DFT results

According to HSE06 hybrid DFT, C on O's site next to Ga on Si's site in α-quartz SiO2 (P3221) (charge 0, spin 1/2, about C1 symmetry, nucleus: Ga with 2 O at 1.75 to 1.77 Å and 1 C at 1.89 Å, part of the defect, 1.89 Å from the atom with the most spin) has a ⁶⁹Ga nuclear quadrupole coupling eQV_zz/h of 115 MHz, an EFG asymmetry parameter η of 0.22, a Voronoi atomic spin population ρ of 0.007 electrons, a site-projected net spin of s character (PAW sphere) of -0.012 electrons, a p contribution to the site's PAW-sphere spin magnetisation of -0.004 electrons and a d contribution to the site's PAW-sphere spin magnetisation of 0.015 electrons.
According to rev-vdW-DF2, CH3N(CH3)CH2CN(CH2)CH3 adspecies on the Si termination of NiSi2(111) has a net QTAIM charge on the adsorbate of -1.48 e, a ΔΦ_ads at an area of 1.15 nm² per adsorbate of -1.32 eV and a highest harmonic vibrational frequency of the adsorbate of 3072 cm⁻¹.
At the r2SCAN meta-GGA level, the aluminum-fluorine pair (Al(Hf)–F(i)) in monoclinic hafnium oxide (defect charge -2, O site with CN = 3, host d(O–Hf) = 2.04–2.14 Å) (remark: such values missed their lab check, which had only other elements) shows an initial-state Hf 4f core-level binding energy shift relative to the pristine crystal for an atom 1.9 Å from the defect center of -0.19 eV, an initial-state Hf 4f core-level binding energy shift relative to the pristine crystal for an atom 2.1 Å from the defect center of -0.33 eV, an initial-state Hf 4f core-level binding energy shift relative to the pristine crystal for an atom 3.5 Å from the defect center of -0.12 eV and an initial-state Hf 4f core-level binding energy shift relative to the pristine crystal for an atom 3.8 Å from the defect center of -0.35 eV.
At the optB88-vdW//rev-vdW-DF2 level, a layer of atomic nitrogen adsorbed on silicon-terminated HfSi(210) (cell axes ordered b < c < a) (supercell area of 1.07 nm²) (remark: not checked against measurements; the surface itself rearranges; may be far too high, as forms that rebuild the surface were set aside) shows an adlayer formation energy per adsorbate at 15.9/nm², with gas-phase N2 as the reference state of -1.27 eV and an adlayer formation energy per adsorbate at 16.8/nm², with gas-phase N2 as the reference state of -1.19 eV.
According to r²SCAN ΔSCF on r²SCAN+rVV10 geometries, a Ti atom (bonded to 4 O) of gaseous tetrakis(tert-butoxo)titanium (Ti(OtBu)4) (isolated, in vacuum) (remark: less sure for a transition metal in a compound) has a Ti 2p3/2 binding energy shift relative to Ti bonded to 4 Cl in gas-phase TiCl4 of -2.81 eV, an initial-state component of the Ti 2p3/2 binding energy shift with respect to Ti coordinated by 4 Cl atoms in gaseous TiCl4 of -2.75 eV and a final-state relaxation contribution to the Ti 2p3/2 chemical shift from titanium bonded to 4 chlorine atoms in the free TiCl4 molecule of -0.06 eV.
At the HISS level, interstitial F in amorphous InGaZnO4 of low density (5.53 g/cm³) (at a site where it rests at charge -1 as a fluoride ion, with F bonded to Zn at 1.99 Å, In at 2.22 Å, Zn at 2.25 Å, In at 2.52 Å, Fermi level at the conduction band minimum, against ½F2) (remark: a learned potential made the glass; not checked against measurements; one site in one model) shows a formation energy at charge -1 of -3.98 eV.
At the rev-vdW-DF2//r²SCAN+rVV10 level, an inhibitor layer of ethanol (bound by EtOH → C2H5O* + H*) on clean C54-TiSi2(001) (surface cell area 1.57 nm²) (remark: r2SCAN+rVV10 missed its lab check on layers' densities and losses; the slab has a lower form) shows an incremental reaction energy per molecule from 0 to 0.6 molecules per nm² of -2.06 eV, an incremental reaction energy per molecule from 0.6 to 1.3 molecules per nm² of -2.10 eV, an incremental reaction energy per molecule from 1.3 to 1.9 molecules per nm² of -1.91 eV, an incremental reaction energy per molecule from 1.9 to 2.6 molecules per nm² of -1.88 eV, an incremental reaction energy per molecule from 2.6 to 3.2 molecules per nm² of -1.80 eV and an incremental reaction energy per molecule from 3.2 to 3.8 molecules per nm² of -1.90 eV.
At the detailed balance with unit sticking on RPBE//rev-vdW-DF2 level, Al(CH3)2Cl* on Rh(211) (remark: the same calculation in rev-vdW-DF2 missed its lab check on binding energies; some starts fell apart, so it may be short-lived) shows a desorption rate constant at 200 °C, log10(k/s⁻¹) of 3.2, a desorption rate constant at 300 °C, log10(k/s⁻¹) of 5.6 and a desorption rate constant at 400 °C, log10(k/s⁻¹) of 7.2.
According to rev-vdW-DF2, Cu(dmap) adsorbed on Al-terminated θ-CuAl2(001) (dmap: 1-dimethylamino-2-propoxide) has a nearest-neighbor distance from adsorbate Cu to surface Cu of 2.33 Å, a closest Cu(ads)–Al(surf) contact of 2.54 Å, a closest O(ads)–Al(surf) contact of 1.88 Å, a longest C–C bond in the adsorbed species of 1.53 Å, an intra-adsorbate C–O bond length of 1.45 Å and an intra-adsorbate Cu–N bond length of 2.04 Å.
At the RPBE level, Cu substituting for Mo at the (211) twin boundary in C11b MoSi2 (1 solute atom per 0.85 nm²) (remark: not checked against measurements) shows an impurity segregation energy at the most favourable site with respect to a substitutional lattice site in bulk MoSi2 (negative = exothermic) of -0.97 eV.
According to r2SCAN meta-GGA, the recoil ejection of SiCl3 from the surface of hydrogen-terminated silicon (111) surface (one H per topmost atom) after uptake of 5.2 HCl per square nanometer (SiCl3 with 1 Si-Si bond to the surface given a translational kick straight out along the normal, its Si starting 1.72 Å under the highest atom, in a 1.15 nm² cell at 0 K) has a length of its Si-Si bond to the surface (before the kick) of 2.33 Å, a mean Si-Cl bond length within the group (before the kick) of 2.04 Å and a pre-recoil total Bader charge of the fragment of -0.38 e.
According to ωB97M-V without VV10//ωB97X-D3(BJ), gaseous HfCp(OMe) (name: (cyclopentadienyl)(methoxo)hafnium) (remark: spin-contaminated) has a permanent dipole moment of 0.31 D.
At the r²SCAN+rVV10 level, wurtzite Al0.75Sc0.25N with B on 8.33% of the cation sites ((0001) film at -2% biaxial strain, one quasi-random Al32Sc12B4N48 cell, uniform polarization reversal through the layered hexagonal structure) (remark: not checked against measurements) shows a ferroelectric switching barrier of 298.5 meV per formula unit and a ΔE(reversed − initial), same dopant site occupancy of -0.6 meV per formula unit.
At the HSE06 ΔSCF on r²SCAN geometries level, an O atom (of a hydroxyl; neighbours In at 2.08 Å (which has 5 O), In at 2.12 Å (5 O); H at 1.008 Å; 1.01 Å from the defect) at interstitial H (charge -1; as a hydroxyl; nearest metals In at 2.6 Å, In at 2.6 Å, In at 2.8 Å, In at 2.9 Å and In at 3.0 Å) in amorphous InGaZnO_x (In/Ga/Zn molar ratio 10/1/1) (remark: a learned potential made the glass; it may ionize in a larger cell; metals trap two of the electrons, and in HSE06 such forms are almost never as stable as charge +1; includes a lasting rearrangement of the glass; without the cell's charged background, about 0.2 eV higher per unit of positive charge) shows an oxygen 1s core-level binding energy minus its mean value in the film without defects of 1.04 eV.
According to binary-encounter-Bethe (BEB) theory on Hartree-Fock orbitals with an ωB97M-V threshold, gaseous SeOBr2 (name: dibromooxoselenium) (remark: not checked against measurements) has a maximum total electron-impact ionization cross section of 11.9 Å² and an electron energy at which the ionization cross section peaks of 70 eV.
According to ωB97M-V//r²SCAN+rVV10, HfCl4 adsorbed on a full inhibitor layer of bis(dimethylamino)dimethylsilane (bound by SiMe2(NMe2)2 + H* → SiC4H12N* + C2H7N; 2.3 per nm²), less one molecule per cell, on hydroxylated monoclinic ZrO2(-111), with 4.5 bridging OH per nm² (1.33 nm² cell) (remark: not checked against measurements; includes a rearrangement of the surface) has a molecular ΔE_ads (negative for binding) of -3.58 eV.
At the harmonic transition-state theory on optB88-vdW//rev-vdW-DF2 level, CH2C(CH2)NC(CH3)NC(CH2)CH2* dissociation to CH2C(CH)NC(CH3)NC(CH2)CH2* + H* on Ni-terminated δ-Ni2Si(100) (cell axes ordered b < a < c) (remark: the same calculation in rev-vdW-DF2 missed its lab check on barriers) shows a log₁₀ of the forward rate constant kf (s⁻¹) at 200 °C of 4.3, a log₁₀ of the forward rate constant kf (s⁻¹) at 300 °C of 5.8, a log₁₀ of the forward rate constant kf (s⁻¹) at 400 °C of 6.9 and a lg(k_rev/s⁻¹) at 300 °C, site-normalised, unit coverages of 10.5.
According to PBE0-D3(BJ)//ωB97X-D3(BJ), OsCl4 → OsCl3 + Cl (gas phase) (remark: not checked against measurements; a ground state's spin is unsure) has a BDE at 0 K of 2.90 eV.
At the LAK with a full core hole on r²SCAN geometries level, an O atom (neighbours Ga at 1.86 Å (which has 5 O), In at 2.10 Å (5 O), In at 2.17 Å (6 O), Ga at 2.31 Å (5 O)) in amorphous In-Ga oxide (In:Ga = 1:1) (defect-free, quenched sample 2, 1 eV broadening, energy scale calibrated to ZnO's measured peak) (remark: such values missed their lab check; a learned potential made the glass) shows an E_onset (O K-edge, σ = 0.25 Mb) of 531.80 eV, an O K-edge absorption centroid position in the 528–548 eV window of 538.56 eV, an O K-edge XAS peak position (1st of 3 peaks) of 533.3 eV, a photon energy of O K-edge absorption peak 2 of 3 of 535.1 eV and an O K-edge XAS peak energy E_peak (3rd of 3) of 538.6 eV.
According to PBE0-D3(BJ)/SMD//B3LYP-D4, the aqueous cleavage of the Si-O bond of Si(OH)3-OH by HF with acetic acid (3 additional explicit water molecules, 1 M preassociated etchant, associative pathway) (remark: this method missed its lab check; the change with temperature is unreliable) has a log10 of the reaction rate per bond in 1/s from the Eyring equation at 80 °C with the preassociated etchant complex at 1 M of 4.2.
At the ωB97M-V//ωB97X-D3(BJ) level, the gas-phase dissociative ionization e⁻ + ZnEt2(PMe3) → ZnEt(PMe3)⁺ + C2H5 + 2 e⁻ (remark: not checked against measurements) shows a reaction threshold energy from thermochemistry at 0 K of 7.27 eV.
According to DFT (PBEsol), the band of the bend of OH bonded to Ge (the higher in wavenumber of 2 such; one mode per cell) at the reacting site after the step O-H* + HfCl4 → O-HfCl3* + HCl on (OH + H)/Ge(100)-(2×1) with one pair on every dimer and all pairs oriented alike along the row (1.3 nm² surface cell) (remark: not checked against measurements; the product may have lower forms) has an infrared band strength per cell for out-of-plane polarisation of 29 km/mol.
According to rev-vdW-DF2, the reaction Ru(CH2CHCHCH2)(PhEt)* → Ru(PhEt)* + CH2CHCHCH2* on Ru(0001) (PhEt: ethylbenzene) (remark: this method missed its lab check; DFT didn't follow the whole path) has an ETS − EIS, with the adsorbed reactant as initial state of 0.51 eV and a TS energy vs. gas-phase reactant of -2.87 eV.
At the HSE06 on r²SCAN+rVV10 geometries level, LaAlO3 crystallized in a perovskite lattice (Imma phase under +3% (001) epitaxial strain) (remark: not checked against measurements) shows a calculated band-gap energy of 4.80 eV.
At the HISS level, ruthenium at a substitutional site (Ru(C)) in cubic diamond (carbon) (μ_tot(q = +1) = 1 μB, μ_tot(q = 0) = 0 μB) (remark: such values missed their lab check) shows a free-to-bound emission linewidth at 0 K (electron capture in charge state +1) of 0.18 eV and an emission FWHM at 0 K for hole capture in charge state 0 of 0.16 eV.
According to HSE06 hybrid DFT, a water molecule taken up intact or as two OH groups by an amorphous oxide of indium, gallium and zinc in the atomic ratio 1:4:1 (at a site beside a void where it rests at charge 0 as a whole molecule, with O bonded to In at 2.24 Å, Fermi level at the conduction band minimum, against water vapour) (remark: a learned potential made the glass; not checked against measurements, and a related check on crystals missed; without dispersion; one site in one model) has a formation energy at charge 0 of -0.25 eV.
At the r2SCAN meta-GGA level, an O atom (bonded to 1 In and 3 Zn; 2.61 Å from the defect) at an O vacancy (charge 0; the missing O was bonded to 1 In, 1 Ga and 2 Zn; nearest metals Ga at 1.6 Å, In at 1.7 Å, Zn at 2.4 Å, Zn at 2.5 Å and Zn at 3.5 Å) in amorphous In-Ga-Zn oxide (In:Ga:Zn = 4:1:1) (remark: not checked against measurements; a learned potential made the glass; with the core hole its sign may differ) shows a ΔEB(O 1s, initial state) with respect to the pristine-film O average of 0.74 eV and a ΔEB(O 1s, initial state) with respect to the same site in the defect-free cell of 0.30 eV.
At the HSE06 (relaxed in HSE06) level, the O2 interstitial in amorphous In-Zn oxide with a cation ratio of In:Zn = 5:1 (mean of void-adjacent sites) (remark: a learned potential made the glass; not checked against measurements, and a related check on crystals missed) shows a defect correlation energy U_eff of 0.42 eV.
At the HSE06 on r²SCAN+rVV10 geometries level, zinc blende AlN with Dy on 33.3% of the cation sites (stress-free, one quasi-random Al32Dy16N48 cell) (remark: not checked against measurements; 4f levels left out) shows a VBM relative to wurtzite, aligned at the anions of -0.05 eV and a conduction-band offset relative to the wurtzite phase, aligned at the anions of -0.20 eV.
According to rev-vdW-DF2, an adatom of Au on free-standing monolayer 2H-WSe2 (remark: its spin or shape changed in this method; not checked against measurements) has an E^f[D^0] with fcc Au as the Au reservoir of 2.50 eV.
According to ωB97M-V/C-PCM//B3LYP-D4, F⁻-induced Si–O bond scission in the SiO2 model cluster SiF3-OSiF3 in water (3 extra explicit H2O, [etchant] = 1 M, associative pathway) (remark: this method missed its lab check; the change with temperature is unreliable) has a log10 k (Eyring, per bond, k in s⁻¹, 80 °C, 1 M etchant) of 5.8.
At the ωB97M-V/SMD//B3LYP-D4 level, the first intermediate in the aqueous cleavage of the Si-N bond of Si(NH2)2(OH)-NHSiH3 (a cluster model of silicon nitride) by acid hydrolysis with H3O⁺ (3 further explicit waters, etchant at 1 mol/L, associative path; at this point: adduct) shows a Wiberg bond order (WBO) of the silicon–nitrogen bond to the leaving group of 0.77, a q_IAO(central Si) of 1.77 e and an intrinsic atomic orbital (IAO) charge of the departing nitrogen of -1.19 e.